Simulation summary

Compound & Symmetry & System & Functional & Remark & Result \\
\hline
cobalt disilicide(3 3 5) slab & - & CaF₂ structure, non-reconstructed, cut off-axis from (111), complete Si–Co–Si sandwich atop each terrace, step-edge termination with the third lowest PBEsol energy midway between the Si-rich and Co-rich limits, fewest neighbors on Co (4), 1 fewer Si per edge repeat than bulk and terraces account for & LDA on rescaled PBEsol geometries & not checked against measurements & specific surface energy (chemical potentials midway between the pure elements' limits) 2.33 J/m^2 \\
amorphous Ga-Zn oxide (Ga:Zn = 2:1) & - & Zn atom (neighbours O at 1.98, 1.98, 2.06 and 2.15 Å; nearest metal Ga at 2.82 Å; 2.01 Å from the defect) at an O vacancy (charge +1; the missing O was bonded to 2 Ga and 1 Zn; nearest metals Ga at 1.6 Å, Zn at 2.0 Å, Ga at 2.5 Å, Zn at 2.9 Å and Ga at 3.1 Å) & LAK on r2SCAN geometries & not checked against measurements; a learned potential made the glass; the isotropic part lacks core polarization; this form is never the stable one in HSE06 & isotropic HFCC of ⁶⁷Zn 34.5 MHz; zinc-67 principal hyperfine parameter A of smallest magnitude 29.5 MHz; principal value of A(⁶⁷Zn) with the second-largest magnitude 32.8 MHz; principal ⁶⁷Zn HFCC (largest in magnitude) 41.0 MHz \\
SiICH2CHCH2 on the mixed nickel/silicon-terminated NiSi (111) surface & - & - & optB88-vdW//rev-vdW-DF2 & the same calculation in rev-vdW-DF2 missed its lab check; the surface itself rearranges & E_form using CH4, SiH4, HI and H2 gases as references -0.04 eV \\
dissociative ionization of gaseous InOF into InO + F⁺ + 2 e⁻ by electron impact & - & - & PBE0-D3(BJ)//ωB97X-D3(BJ) & not checked against measurements & thermodynamic energy threshold E_thr at 0 K 21.25 eV \\
Cu (111), bare & - & tetrakis(dimethylamido)hafnium adsorbed on a full inhibitor layer of thiophene (bound by thiophene → C4H3S* + ½ H2; 4.7 per nm²), less one molecule per cell,, 1.48 nm² of surface per supercell & transition-state theory on optB88-vdW//r2SCAN+rVV10 & not checked against measurements; with estimated vibrations & Arrhenius desorption activation energy of the intact molecule at 250 °C 0.90 eV; common logarithm of k_des in s⁻¹ for the molecularly adsorbed species leaving intact at 150 °C 8.3; common logarithm of k_des in s⁻¹ for the molecularly adsorbed species leaving intact at 250 °C 10.4; common logarithm of k_des in s⁻¹ for the molecularly adsorbed species leaving intact at 350 °C 11.8 \\
amorphous indium gallium zinc oxide with an atomic ratio of In:Ga:Zn = 5:1:3 & - & O atom (bonded to 1 Ga and 2 Zn at 1.85 to 1.95 Å), quenched structure 1, no defects & r2SCAN & such values missed their lab check; a learned potential made the glass & ¹⁷O quadrupole coupling C_Q (eQV_zz/h) 4.14 MHz; ηQ 0.43 \\
the reaction Ti(NH2)Cl* → Ti(NH)Cl* + H* on N/Ti-terminated TiN(100) & - & - & RPBE//rev-vdW-DF2 & this method puts whole depositions too far uphill & reaction energy E_rxn, non-interacting separate adsorbates 0.62 eV \\
oxygen–silver neutral-atom pair in isolation & - & unrestricted formalism, lowest electronic state obtained & scalar-relativistic r2SCAN & - & net unpaired electron count at an internuclear distance of 1.8 Å 1 \\
BCl3(a) → BCl2(a) + Cl(a) on the Mo(321) surface with a preadsorbed boron density of 23.4 atoms/nm² & - & slab area 1.11 × 10⁻¹⁴ cm² per cell & rev-vdW-DF2 & this method missed its lab check on clean surfaces' barriers; the layer has a lower arrangement that the search missed; the saddle has no imaginary mode on a rigid slab; the surface itself rearranges; counts from the reactant's rearranged layer & saddle-point energy with respect to the gaseous reactant -0.92 eV \\
HfZrO4 & P21 & interstitial Ti, an ordered alloy & r2SCAN with HSE06 band edges & a lower state may be missing; less sure for a partly filled d or f shell; a charge may not be stable; the host's gap may be too narrow & (+2/+1) defect level above the top of the valence band 4.12 eV; (+2/+1) defect level below the bottom of the conduction band 1.59 eV; (+1/0) defect level above the top of the valence band 4.28 eV; (+1/0) defect level below the bottom of the conduction band 1.42 eV \\
H transfer from adsorbed CH3O to the Si/Ti-terminated C54-TiSi2(131) surface (unit cell with a < b < c) to give HCHO* and H* & - & - & harmonic transition-state theory on r2SCAN+rVV10//rev-vdW-DF2 & the same calculation in rev-vdW-DF2 missed its lab check on barriers; the surface itself rearranges; the barrier may be too low, as DFT didn't follow the whole path & base-10 logarithm of the forward reaction rate constant in s⁻¹ at 200 °C -2.1; base-10 logarithm of the forward reaction rate constant in s⁻¹ at 300 °C 0.2; base-10 logarithm of the forward reaction rate constant in s⁻¹ at 400 °C 1.8; 300 °C reverse rate constant per site at unit coverages, log10(k/s⁻¹) 4.9 \\
interstitial H2O (molecular or as 2 OH) in a-In-Ga-Zn-O with In:Ga:Zn = 4:2:3 & - & at a site beside a void where it rests at charge 0 as two hydroxyls, with O bonded to Zn at 2.02 Å, In at 2.18 Å, In at 2.43 Å, and O bonded to Zn at 2.01 Å, Zn at 2.07 Å, In at 2.42 Å & HSE06 (relaxed in HSE06) & a learned potential made the glass; not checked against measurements, and a related check on crystals missed; one site in one model & reaction energy for dissociation of the molecule into two hydroxyls -0.38 eV \\
methylated amorphous SiO2 with 2.8 × 10¹⁴ Si-CH3/cm² and 1.4 × 10¹⁴ OH/cm² (SiOCH model) & - & reaction C-H* + RuO4 → C-(RuO4·H)* at a full inhibitor layer of butyltrihydroxysilane (bound by Si(nBu)(OH)3 → SiC4H11O3* + H*; 2.8 per nm²), lateral cell area 1.45 nm², under 10 Pa of gas & transition-state theory on HSE06-D3(BJ)//r2SCAN+rVV10 & not checked against measurements; an unconfirmed saddle; one patch of a glass that a learned potential made; the slab may have a lower form; with estimated vibrations & log₁₀ of the net reaction rate per surface site (s⁻¹) at 150 °C, side reactions ignored -10.7; log₁₀ of the net reaction rate per surface site (s⁻¹) at 250 °C, side reactions ignored -8.7; log₁₀ of the net reaction rate per surface site (s⁻¹) at 350 °C, side reactions ignored -7.2 \\
a-TiO2 & - & one H2O molecule & transition-state theory on PBE0-D3(BJ) on r2SCAN+rVV10 geometries & not checked against measurements; a learned potential made the glass; may hold only below about 10^1 Pa; for the intact gas, which may also react with the glass; uncertain by an order of magnitude or more; a real film may be far more permeable; in some cells the gas reacts beyond the saddle, or a lower path may be missing, or the gas only turns or shifts at the saddle & 5-cell median of log₁₀ permeability at 25 °C in the dilute limit, with permeability in mol·m/(m²·s·Pa) -42.8 \\
OH adsorbed on θ-TaN(0001), with a full layer of NH in the places of the next N & - & coverage 1.12 per nm², intact & r2SCAN+rVV10 & an idealized termination; at best metastable, as a reacted form is lower in r2SCAN+rVV10; a bond of the surface opens & shortest O(adsorbate)-Ta(surface) bond length 1.96 angstrom; largest Δd(O-H) on adsorption -0.011 angstrom \\
the aqueous cleavage of the Si-O bond of Si(OH)F2-OSiH3 (a cluster model of SiO2) by NH3 & - & 3 further explicit waters, etchant at 1 mol/L, associative path & DLPNO-CCSD(T)/CBS//B3LYP-D4 plus ωB97M-V/SMD solvation & this method missed its lab check; the change with temperature is unreliable & log10 of the per-bond transition state theory rate in s⁻¹ at 80 °C in 1 M etchant -0.4 \\
the gas-phase dissociative ionization e⁻ + Rh(MeCp)(CO)2 → Rh(CO)2 + MeCp⁺ + 2 e⁻ & - & - & ωB97M-V//ωB97X-D3(BJ) & not checked against measurements; a ground state's spin is unsure & thermodynamic energy threshold E_thr at 0 K 11.69 eV \\
the gas-phase dissociation NiH2 → NiH + H & - & - & ωB97M-V//ωB97X-D3(BJ) & not checked against measurements; a ground state's spin is unsure & bond dissociation energy at 0 K 1.96 eV \\
tetragonal P42/nmc ZrO2 with Gd substituting 12.5% of the cation sites and charge-compensating vacancies on 3.12% of the O sites & - & in-plane cell vectors of the polar phase's (111) plane scaled by -2% biaxial strain, own orientation of lowest energy, one special quasi-random Zr28Gd4O62 cell & PBEsol & not checked against measurements; the tetragonal cell is distorted, and is tetragonal only on average & smallest pseudocubic lattice constant 5.112 angstrom; intermediate edge length of the pseudocubic cell 5.126 angstrom; longest pseudocubic lattice constant 5.129 angstrom \\
m-zirconium dioxide & - & defect pair of an oxygen-site vacancy and a hydrogen interstitial defect, charge -1, at a 4-fold site of O, C1 symmetry, atom: the defect's H, with 3 Zr and 2 O as neighbours & r2SCAN & the structure may be metastable in r2SCAN & highest local vibrational mode (LVM) frequency with only this atom allowed to move 1436 1/cm; Einstein wavenumber along the intermediate principal axis (all other atoms fixed) 1056 1/cm; lowest vibrational wavenumber from the single-atom partial Hessian (all other atoms frozen) 602 1/cm \\
diffusion of the O vacancy along the Σ13 (510)[001] symmetric tilt grain boundary in rock-salt MgO & - & q = 0 & HSE06 & not checked against measurements; not relaxed in its magnetic state & point-defect segregation energy from bulk MgO (negative if exothermic) -0.65 eV \\
cadmium–gold neutral-atom pair in isolation & - & lowest state found, a positive value means Au is the positive end of the dipole & scalar-relativistic r2SCAN & - & permanent dipole moment (PDM) at R = 0.4 Å 1.22 D; permanent dipole moment (PDM) at R = 0.45 Å -0.71 D; permanent dipole moment (PDM) at R = 0.5 Å -1.31 D; permanent dipole moment (PDM) at R = 0.6 Å 1.35 D; permanent dipole moment (PDM) at R = 0.7 Å -0.11 D; permanent dipole moment (PDM) at R = 0.8 Å 0.02 D \\
phosphorus–niobium neutral-atom pair in isolation & - & lowest state found, classical two-body scattering using the repulsive portion of V(R), COM collision energy & scalar-relativistic PBE0 & not checked against measurements & elastic momentum-transfer cross section Qm at 100 eV 3.84 Å²; elastic momentum-transfer cross section Qm at 300 eV 2.32 Å²; elastic momentum-transfer cross section Qm at 1000 eV 1.13 Å²; elastic momentum-transfer cross section Qm at 3000 eV 0.541 Å² \\
Cl-doped amorphous In-Zn-O (one Cl_O, In:Zn = 1:3) & - & O site originally coordinated by three Zn at 1.95, 1.98 and 2.01 Å and one In at 2.22 Å & r2SCAN & a learned potential made the glass; not checked against measurements; one site in one model; in a larger cell the conduction band may take its electrons & (+1/-1) defect level below the bottom of the conduction band -1.70 eV \\
O vacancy with added 2 F near the interface of amorphous Al2O3 on β-Ga2O3(-201) & - & a-Al2O3 side of interface 1, d = 1.1 Å & HSE06 & one site in one model; shallow levels aren't counted & stable charge across the gap of β-Ga2O3 0.00 e \\
gas-phase dissociative ionization e⁻ + Ga(CH2SiMe3)Cl2 → Ga(CH2SiMe3)Cl⁺ + Cl + 2 e⁻ & - & - & r2SCAN-D4//ωB97X-D3(BJ) & not checked against measurements & thermodynamic energy threshold E_thr at 0 K 10.98 eV \\
dissociation of adsorbed SiBrCH3 into SiCH3* and Br* on Si-terminated t-MoSi2(112) (tetragonal) & - & - & optB88-vdW//rev-vdW-DF2 & not checked against measurements; the surface itself rearranges & reaction energy E_rxn, non-interacting separate adsorbates -0.22 eV \\
Hf0.5Zr0.5O2:Ga (Pca2₁, 12.5% cation-site substitution, 3.12% of O sites vacant for charge balance) & - & biaxially strained (+2%) (111) film, one Hf14Zr14Ga4O62 special quasi-random supercell, monodomain state, direction 1 the long axis and direction 3 the polar axis, with P measured from fluorite & r2SCAN+rVV10 & not checked against measurements; the polar phase is strongly distorted & elastic stiffness constant C11 268 GPa; elastic stiffness constant C22 349 GPa; elastic stiffness constant C33 356 GPa; elastic stiffness constant C23 119 GPa; elastic stiffness constant C13 71 GPa; elastic stiffness constant C12 108 GPa \\
Cl-terminated Si(001)-(2×1) under +3.0% biaxial strain & - & reaction SiH4(g) + Cl* → H* + SiH3Cl(g) (exchange with a surface group; the two bonds swap partners) at a surface Si atom, slab model with a 2.51 nm² lateral cell & r2SCAN+rVV10 & - & zero-point energy correction to the activation energy from the adsorbed state 0.01 eV; ZPE correction to the apparent activation barrier, measured from the separated reactants 0.03 eV; zero-point correction to E_ads before reaction 0.02 eV; ZPE correction to the reaction energy, separated reactants → separated products 0.03 eV \\
β-Si3N4(0001) surface with 6.0 NH2/nm² and 6.0 NH/nm² & - & reaction N-H* + W(NtBu)2(NMe2)2 → N-W(NtBu)2(NMe2)* + HNMe2 (first ligand exchange), slab model with a 1.50 nm² lateral cell & RPBE//r2SCAN+rVV10 & r2SCAN+rVV10 missed its lab check on barriers & Ea from the adsorbed state 1.99 eV; apparent barrier referenced to separated reactants 2.54 eV; activation energy of the reverse reaction starting from the adsorbed products 0.59 eV; overall reaction barrier, maximum energy rise from any state to a subsequent state, including product desorption 2.54 eV \\
gaseous IrH(PF3)4 & - & name: hydridotetrakis(trifluorophosphine)iridium & binary-encounter-Bethe (BEB) theory on Hartree-Fock orbitals with an ωB97M-V threshold & not checked against measurements; Hartree-Fock's electronic state may differ from DFT's & k_ion (Maxwellian electrons, kBT = 2 eV) 3.2e-16 m³/s; k_ion (Maxwellian electrons, kBT = 3 eV) 2.4e-15 m³/s; k_ion (Maxwellian electrons, kBT = 5 eV) 1.7e-14 m³/s; k_ion (Maxwellian electrons, kBT = 10 eV) 1.1e-13 m³/s \\
gas-phase reaction SiCl(CH3)3 + Si(OH)(NH2)3 → Si(CH3)3(OSi(NH2)3) + HCl & - & second reactant: a molecular model of a silanol on nitride; surface modeled: silicon nitride & r2SCAN-D4//ωB97X-D3(BJ) & not checked against measurements & 298 K reaction enthalpy -12.6 kJ mol⁻¹ \\